Simulation summary

At the DFT-LDA level, F substituting for O (site 2 of 2) in SrBaNb2O6 in P4/mmm (16.7% F) shows a N(E) within ~0.4 eV of E_F of 0.347 states/eV per atom.